Calculated properties

When Al2Pd6Ge (P-62m) is calculated with DFT (r2SCAN), the net magnetization is 0.00 μ_B/atom.
We ran DFT (r2SCAN) on Li3AsSe4 (P-43m) and found that its net magnetization is 0.00 μ_B/atom.